MgRh₄Si₆ (I-42m, tetragonal) by DFT (r2SCAN) => distance between the nearest rhodium and silicon atoms 2.32 Å, distance between the nearest magnesium and rhodium atoms 2.83 Å
C₅H₄Cl₂Cu₃N₃ (P2₁/m, monoclinic) by r²SCAN+rVV10 => distance between the nearest carbon and hydrogen atoms 1.08 Å, distance between the nearest carbon and nitrogen atoms 1.18 Å, distance between the nearest copper and nitrogen atoms 1.82 Å, distance between the nearest copper and carbon atoms 1.91 Å, distance between the nearest copper and chlorine atoms 2.27 Å
LaMgIn₂ (P4/mmm, tetragonal) by DFT (r2SCAN) => distance between the nearest lanthanum and indium atoms 3.35 Å, distance between the nearest magnesium and indium atoms 3.35 Å
CsAgHfSe₃ (P2₁/m, monoclinic) by r²SCAN+rVV10 => distance between the nearest silver and selenium atoms 2.61 Å, distance between the nearest hafnium and selenium atoms 2.62 Å, distance between the nearest cesium and selenium atoms 3.54 Å
La₆Sb₂As₃Se (C2/m, monoclinic) by r²SCAN+rVV10 => distance between the nearest lanthanum and arsenic atoms 3.06 Å, distance between the nearest lanthanum and selenium atoms 3.17 Å, distance between the nearest lanthanum and antimony atoms 3.19 Å
Ba₂Cu₅Ga₄ (Fmmm, orthorhombic) by DFT (r2SCAN) => distance between the nearest copper and gallium atoms 2.44 Å, distance between the nearest barium and gallium atoms 3.31 Å
Mn₃IrTe₈ (R-3m, rhombohedral) by r²SCAN+rVV10 => distance between the nearest iridium and tellurium atoms 2.66 Å, distance between the nearest manganese and tellurium atoms 2.70 Å
Cs₂VAs₂ (Ibam, orthorhombic) by r²SCAN+rVV10 => distance between the nearest vanadium and arsenic atoms 2.42 Å, distance between the nearest cesium and arsenic atoms 3.59 Å
AgAu₅Si (P4/mmm, tetragonal) by DFT (r2SCAN) => distance between the nearest gold and silicon atoms 2.55 Å, Au–Au nearest-neighbor distance 2.93 Å, distance between the nearest silver and gold atoms 2.94 Å
Ba₂Sr₅Mg (Pbam, orthorhombic) by DFT (r2SCAN) => distance between the nearest strontium and magnesium atoms 3.72 Å, distance between the nearest barium and magnesium atoms 3.77 Å, Sr–Sr nearest-neighbor distance 4.22 Å
KSc(SeO3)2 (Pnma) by DFT (r2SCAN) => distance between the nearest selenium and oxygen atoms 1.69 Å, distance between the nearest scandium and oxygen atoms 2.06 Å, distance between the nearest potassium and oxygen atoms 2.78 Å
InGa₁₄Bi (Amm2, orthorhombic) by DFT (r2SCAN) => Ga–Ga nearest-neighbor distance 2.66 Å, distance between the nearest gallium and bismuth atoms 2.92 Å, distance between the nearest indium and gallium atoms 2.95 Å